First-principles data

Formula  Symmetry  Functional  Bulk modulus [GPa]
Hf3ZrO8  Immm  DFT-PBE  209